DFT results

| formula | space group | theory | result |
|---|---|---|---|
| MgAu2HF11 | P21/c | HSE06 hybrid DFT | calculated bandgap in the monolayer limit 4.32 eV |
| indium chromium fluoride (In2Cr3F8) | #2 | r²SCAN+U+rVV10 | calculated bandgap in the monolayer limit 2.17 eV |
| UI2F | R3m | r²SCAN+rVV10 | calculated bandgap in the monolayer limit 0.81 eV; calculated minimum spin-conserving direct band gap of the monolayer 0.87 eV; calculated E_g (monolayer, with SOC) 0.57 eV |
| Mn3GeCl8 | #166 | HSE06 hybrid DFT | calculated bandgap in the monolayer limit 4.34 eV |
| SnS | Pnma | r²SCAN+rVV10 | calculated bandgap in the monolayer limit 1.87 eV; calculated minimum direct band gap of the monolayer 1.93 eV; calculated E_g (monolayer, with SOC) 1.78 eV |
| Gd2SBr2 | #166 | r²SCAN+rVV10 | calculated bandgap in the monolayer limit 0.00 eV |
| CoTa2S5 | Cmcm | r²SCAN+rVV10 | calculated bandgap in the monolayer limit 0.15 eV; calculated minimum direct band gap of the monolayer 0.36 eV; calculated E_g (monolayer, with SOC) 0.15 eV |
| HfZr3S8 | R-3m | HSE06 hybrid DFT | calculated bandgap in the monolayer limit 2.00 eV |
| copper magnesium chloride (Cu2Mg3Cl8) | #12 | HSE06 hybrid DFT | calculated bandgap in the monolayer limit 4.89 eV |
| Ba-Sr-Cu compound Ba2SrCu | #63 | r²SCAN+rVV10 | calculated bandgap in the monolayer limit 0.00 eV |
| lithium gold fluoride (LiAu2F8) | #12 | HSE06 hybrid DFT | calculated bandgap in the monolayer limit 1.30 eV |
| C14H12CoF2O6 | #14 | HSE06 hybrid DFT | calculated bandgap in the monolayer limit 4.25 eV |
| bismuth selenide (BiSe2) | #12 | HSE06 hybrid DFT | calculated bandgap in the monolayer limit 1.79 eV |
| plutonium chloride (PuCl2) | #164 | HSE06 hybrid DFT | calculated bandgap in the monolayer limit 0.48 eV |
| nickel selenide (NiSe) | #166 | r²SCAN+rVV10 | calculated bandgap in the monolayer limit 0.00 eV |
| Li2TeO3 | C2/c | HSE06 hybrid DFT | calculated bandgap in the monolayer limit 5.27 eV |